Within r²SCAN, Mo2WPt6CuNi2 (Cmmm) is found to have a near-Fermi-level density of states (DOS, window half-width ≈ 0.4 eV) of 0.951 states/eV per atom and an E_mix (ref. Mo2WPt6Cu3 and Mo2WPt6Ni3, both Cmmm) of 6.700 meV atom⁻¹.
Ge substituting for Bi in Zr6RhBi2 (P-62m) (1 in 6) was studied in HSE, where its near-Fermi-level density of states (DOS, window half-width ≈ 0.4 eV) equals 0.606 states/eV per atom.
Within r²SCAN, a S dopant on an O site in Hf3ZrO (Pm-3m, no. 221) (1/8 substitution) is found to have a near-Fermi-level density of states (DOS, window half-width ≈ 0.4 eV) of 0.678 states/eV per atom.
Within MGGAC, Ti3Sn (Pm-3m) is found to have a near-Fermi-level density of states (DOS, window half-width ≈ 0.4 eV) of 1.304 states/eV per atom.
Nb3Ge2 (P4/mbm, no. 127) was studied in HISS, where its near-Fermi-level density of states (DOS, window half-width ≈ 0.4 eV) equals 0.404 states/eV per atom.
MoSi2-type Au2Al (I4/mmm, no. 139) was studied in rev-vdW-DF2, where its near-Fermi-level density of states (DOS, window half-width ≈ 0.4 eV) equals 0.236 states/eV per atom.
Within HSE, RbLiHgF6 (P312) is found to have a near-Fermi-level density of states (DOS, window half-width ≈ 0.4 eV) of 0.563 states/eV per atom.
An Ir dopant on an In site in φ-AgIn2 (1/16 substitution) was studied in v2-sregTM, where its near-Fermi-level density of states (DOS, window half-width ≈ 0.4 eV) equals 0.394 states/eV per atom.